When WTi19Li9Na2B48 [P6/mmm] is calculated with DFT (r2SCAN), the formation enthalpy is -0.86 eV/atom.
When intermetallic KAgAl3 [I4mm] is calculated with DFT (r2SCAN), the D_calc is 3.38 g/cm3, the cohesive energy of the solid is 2.85 eV/atom and the Fermi-level density of states is 0.422 per eV per atom.
When the tantalum oxide Ta2O5 [Pmmn] is calculated with the study of doping limits (r²SCAN, against HSE06's band edges), the lowest Fermi level attainable by p-type doping, referenced to the VBM is 1.31 eV and the CBM energy minus n-type Fermi-level pinning energy is -0.06 eV.
When Al4B6O15(11-20) [R3] is calculated with r²SCAN+rVV10 (remark: from the mean of two faces 0.8 eV apart; a learned potential puts a cut that couldn't be used 0.29 J/m² lower), the depth of the valence band maximum below the vacuum level in semilocal DFT is 8.48 eV and the semilocal electron affinity χ = E_vac − EC is 1.96 eV.